C on O's site in HfO2 [Pca21] (on the O site with 4 Hf neighbours at a mean 2.18 Å, net spin 1 μB at charge +5 and 0 μB at charge +4) was studied in DFT-HSE06 (remark: it has rearranged away from the named sites; one charge is never the lowest (negative U); an unsure charge correction; a lower structure may be missing), where its (5+/4+) charge transition level above the VBM equals 1.63 eV and its (5+/4+) charge transition level below the CBM equals 4.46 eV. Within DD-r2SCAN, the Hf_In–W_In pair in monoclinic IGZO [#10] (ordered cation sublattice, on the In site of 6 O neighbours (2.19 Å mean bond length) and the In site of 6 O neighbours (2.19 Å mean bond length), net spin 1 μB at +3, 2 μB at +2, in a metastable state at +3) (remark: the pair isn't bound at some charges) is found to have a (3+/2+) charge transition level above the VBM of 2.69 eV and a (3+/2+) charge transition level below the CBM of 1.39 eV. Within rev-vdW-DF2, CO-substituted 1T-HfS2 single layer, CO on the S sublattice, free-standing (remark: one charge is never the lowest in HSE06 (negative U); such values missed their lab check) is found to have a (2+/+) charge transition level above the VBM of 0.59 eV, a (2+/+) charge transition level below the CBM of 0.63 eV and a vacuum-aligned ε(+2/+1) of -5.93 eV. The Hf_Si–Na_i pair in quartz (silica) [#154] (net spin moment: 0 μB for charge +1, 1 μB for charge 0) was studied in DFT-HSE06 (remark: one charge is never the lowest (negative U)), where its (+/0) charge transition level above the VBM equals 6.84 eV and its (+/0) charge transition level below the CBM equals 0.98 eV.